Calculated properties

Si-H scission in the SiGe cluster model SiH$_{2}$(GeH$_{3}$)-H by H2O, assisted by H$_{3}$PO$_{4}$, in water, direct reaction in 1 M etchant without forming an adduct, 3 extra explicit solvent waters by ωB97M-V/SMD//B3LYP-D4 (remark: this method missed its lab check) → activation free energy at 25 °C (largest rise from the reactants or any earlier minimum) 138.1 kJ/mol, log₁₀(k$_{TST}$/s⁻¹) per bond (25 °C, [etchant] = 1 M) -11.4, common logarithm of the per-bond second-order rate constant k$_{2}$ in L mol⁻¹ s⁻¹ (Eyring theory, 25 °C, infinite dilution) -11.4
Si–Si bond oxidation in Si(SiH$_{3}$)F$_{2}$-SiH$_{3}$ (Si cluster model) by aqueous HO$_{2}$⁻, microsolvated with 1 extra H2O, 1 mol·L⁻¹ etchant, oxidation in several steps by ωB97M-V/SMD//B3LYP-D4 (remark: this method missed its lab check; with so few waters the barrier may be far off) → activation free energy at 25 °C (largest rise from the reactants or any earlier minimum) 27.3 kJ/mol, log₁₀(k$_{TST}$/s⁻¹) per bond (25 °C, [etchant] = 1 M) 8.0
SiF-Si bond at a vertex of a ten-atom silicon cage with H caps, as on Si(111), under oxidation by ClO⁻ in water, 3 extra explicit H2O, [etchant] = 1 M, one-step oxidation, not the lowest path found by LC-ωPBE-D3(BJ)/SMD//B3LYP-D4 (remark: this method missed its lab check; rough, as a constrained structure stands in for a saddle; only the oxidant's O transfer was searched, and its Cl transfer may be much faster) → activation free energy at 25 °C (largest rise from the reactants or any earlier minimum) 50.0 kJ/mol
Si nitride Si-N bond cleavage by H$_{2}$F$_{3}$⁻ (Si(NH$_{2}$)(OH)$_{2}$-N(SiH$_{3}$)$_{2}$ cluster, aqueous phase), 3 added explicit waters, c(etchant) = 1 mol/L, associative path instead of the lowest path located by r²SCAN-D4/SMD//B3LYP-D4 (remark: this method missed its lab check; ωB97M-V's Si-N barriers are far below those from measured etch rates) → activation free energy at 25 °C (largest rise from the reactants or any earlier minimum) 28.7 kJ/mol
the aqueous cleavage of the Si-Si bond of SiF3-SiH2SiH3 (a cluster model of silicon) by HF, 3 further explicit waters, etchant at 1 mol/L, associative path by PBE0-D3(BJ)/SMD//B3LYP-D4 (remark: this method missed its lab check; B3LYP-D4 and ωB97M-V disagree, so the saddle may be misplaced) → activation free energy at 25 °C (largest rise from the reactants or any earlier minimum) 94.8 kJ/mol, log₁₀(k$_{TST}$/s⁻¹) per bond (25 °C, [etchant] = 1 M) -3.8
aqueous cleavage of the Sn-O bond of Sn(OH)3-OZn(OH)(H2O)2 (a cluster model of an oxide of In, Ga, Zn or Sn, such as IGZO or ITO) by acid hydrolysis with H3O⁺, 1 M etchant, +3 explicit H2O, hydrolytic cleavage by ωB97M-V/C-PCM//B3LYP-D4 (remark: this method missed its lab check; the metal has fewer neighbors than in many solids, so may react far more easily than its film; the metal may hold too few waters; ωB97M-V's barriers on metals are below measured ones; forms with a further bridge, which can be much lower, were left out) → activation free energy at 25 °C (largest rise from the reactants or any earlier minimum) 51.8 kJ/mol, log₁₀(k$_{TST}$/s⁻¹) per bond (25 °C, [etchant] = 1 M) 3.7
the aqueous cleavage of the Si-N bond of Si(NHSiH3)2F-NHSiH3 (a cluster model of silicon nitride) by HF with H3PO4, 3 further explicit waters, etchant at 1 mol/L, its parts already together, an alternative to the lowest path found, associative path by PBE0-D3(BJ)/SMD//B3LYP-D4 (remark: this method missed its lab check; ωB97M-V's Si-N barriers are far below those from measured etch rates) → activation free energy at 25 °C (largest rise from the reactants or any earlier minimum) 42.1 kJ/mol
nucleophilic cleavage by F⁻ of the Si–N bond in the Si(NH$_{2}$)$_{3}$-NH$_{2}$ cluster model of Si3N4 in aqueous media, no extra explicit H2O, [etchant] = 1 M, associative mechanism by LC-ωPBE-D3(BJ)/SMD//B3LYP-D4 (remark: this method missed its lab check; with so few waters the barrier may be far off; ωB97M-V's Si-N barriers are far below those from measured etch rates) → activation free energy at 25 °C (largest rise from the reactants or any earlier minimum) 126.3 kJ/mol, log₁₀(k$_{TST}$/s⁻¹) per bond (25 °C, [etchant] = 1 M) -9.3
the aqueous oxidation of the Si-As bond of SiH2(OH)-AsH2 (a cluster model of arsenic-doped silicon) by H2O2 with F⁻, 3 further explicit waters, etchant at 1 mol/L, its parts already together, an alternative to the lowest path found, multistep oxidation by LC-ωPBE-D3(BJ)/SMD//B3LYP-D4 (remark: this method missed its lab check) → activation free energy at 25 °C (largest rise from the reactants or any earlier minimum) 88.1 kJ/mol
reaction in which H$_{2}$O$_{2}$ in water oxidizes the indium–arsenic bond of the InAs model cluster In(OH)$_{2}$(H$_{2}$O)-AsH$_{2}$, 1 further explicit water, etchant at 1 mol/L, an alternative to the lowest path found, multistep oxidation by r²SCAN-D4/SMD//B3LYP-D4 (remark: this method missed its lab check; the metal has fewer neighbors than in many solids, so may react far more easily than its film; the metal may hold too few waters; ωB97M-V's barriers on metals are below measured ones) → activation free energy at 25 °C (largest rise from the reactants or any earlier minimum) 75.3 kJ/mol
Si(SiH$_{3}$)F$_{2}$-H + H2O (aqueous Si–H cleavage, H$_{3}$PO$_{4}$-assisted, Si cluster model), plus 3 explicit H2O, etchant conc. 1 M, proceeding associatively by r²SCAN-D4/SMD//B3LYP-D4 (remark: this method missed its lab check) → activation free energy at 25 °C (largest rise from the reactants or any earlier minimum) 45.4 kJ/mol, log₁₀(k$_{TST}$/s⁻¹) per bond (25 °C, [etchant] = 1 M) 4.8
Ge-Ge bond scission of the Ge model cluster GeH(GeH$_{3}$)$_{2}$-GeH$_{3}$ by HF in the presence of H$_{3}$O⁺ in water, 3 additional explicit water molecules, 1 M preassociated etchant, direct pathway without an adduct, not the lowest pathway found by LC-ωPBE-D3(BJ)/SMD//B3LYP-D4 (remark: this method missed its lab check; a structure keeps a stray imaginary mode; ωB97M-V's barriers for Ge and SiGe are far above those from measured etch rates) → activation free energy at 25 °C (largest rise from the reactants or any earlier minimum) 190.2 kJ/mol
aqueous cleavage of the Ge-Ge bond of GeH3-GeH3 (a cluster model of germanium) by OH⁻ with N(CH3)4⁺, explicit solvation by 3 extra waters, 1 molar etchant in preassociated form, direct channel, not via an adduct by LC-ωPBE-D3(BJ)/SMD//B3LYP-D4 (remark: this method missed its lab check; a structure keeps a stray imaginary mode; ωB97M-V's barriers for Ge and SiGe are far above those from measured etch rates) → activation free energy at 25 °C (largest rise from the reactants or any earlier minimum) 106.5 kJ/mol, log₁₀(k$_{TST}$/s⁻¹) per bond (25 °C, [preassociated etchant] = 1 M) -5.9
the aqueous cleavage of the Si-O bond of Si(OH)2F-OH by OH⁻, 3 further explicit waters, etchant at 1 mol/L, associative path by DLPNO-CCSD(T)/CBS//B3LYP-D4 plus ωB97M-V/SMD solvation (remark: this method missed its lab check) → activation free energy at 25 °C (largest rise from the reactants or any earlier minimum) 54.5 kJ/mol, log₁₀(k$_{TST}$/s⁻¹) per bond (25 °C, [etchant] = 1 M) 3.3
Ge-H bond cleavage of cluster Ge(SiH$_{3}$)$_{3}$-H (SiGe model) by acid hydrolysis, H$_{3}$O⁺(aq), direct reaction in 1 M etchant without forming an adduct, 3 extra explicit solvent waters by ωB97M-V/SMD//B3LYP-D4 (remark: this method missed its lab check; ωB97M-V's barriers for Ge and SiGe are far above those from measured etch rates) → activation free energy at 25 °C (largest rise from the reactants or any earlier minimum) 151.1 kJ/mol, log₁₀(k$_{TST}$/s⁻¹) per bond (25 °C, [etchant] = 1 M) -13.7, common logarithm of the per-bond second-order rate constant k$_{2}$ in L mol⁻¹ s⁻¹ (Eyring theory, 25 °C, infinite dilution) -13.7
Si–Si bond cleavage in the silicon cluster model SiF$_{3}$-SiF$_{3}$ by HF in water, plus 3 explicit H2O, etchant conc. 1 M, proceeding associatively by ωB97M-V/C-PCM//B3LYP-D4 (remark: this method missed its lab check; rough, as its top isn't a saddle) → activation free energy at 25 °C (largest rise from the reactants or any earlier minimum) 60.4 kJ/mol, log₁₀(k$_{TST}$/s⁻¹) per bond (25 °C, [etchant] = 1 M) 2.2